Computed values

When ordered GaAl<sub>0.5</sub>In<sub>0.5</sub>O<sub>3</sub> in Cm is calculated with PBEsol, the electron effective mass m* is 0.26 m₀.
We ran PBE on ScIn<sub>2</sub>N<sub>3</sub> in Cmc2<sub>1</sub> and found that its electron effective mass m* is 0.36 m₀.
When ordered MgGe<sub>0.5</sub>Si<sub>0.5</sub>N<sub>2</sub> in Pc is calculated with RPBE+D3, the electron effective mass m* is 0.31 m₀.
When GaBAl6P8 in P1 is calculated with r2SCAN (remark: doubtful), the electron effective mass m* is 0.51 m₀.
We ran PBEsol on Mg3CdH2F6 in C2/m and found that its electron effective mass m* is 1.53 m₀.
We ran LDA on a nanosheet of ordered W<sub>0.5</sub>Mo<sub>0.5</sub>SSe in Pm (2L) and found that its electron effective mass m* is 0.46 m₀.
We ran PBE on ordered PbMo<sub>0.5</sub>W<sub>0.5</sub>O<sub>4</sub> in I-4 and found that its electron effective mass m* is 1.21 m₀.
When Cu<sub>4</sub>Bi<sub>3</sub>SbS<sub>8</sub> in Pm is calculated with r2SCAN, the electron effective mass m* is 0.50 m₀.
When Sc4O3Se2S in C2 is calculated with PBE, the electron effective mass m* is 1.71 m₀.
When PbSiCS in R3m is calculated with r2SCAN, the electron effective mass m* is 0.27 m₀.
When ordered In<sub>0.2</sub>Ga<sub>0.6</sub>Al<sub>0.2</sub>P<sub>0.8</sub>As<sub>0.2</sub> in Cm is calculated with PBEsol (remark: doubtful), the electron effective mass m* is 0.31 m₀.
We ran PBE on ScIn<sub>3</sub>AlGaN<sub>6</sub> in Cm and found that its electron effective mass m* is 0.15 m₀.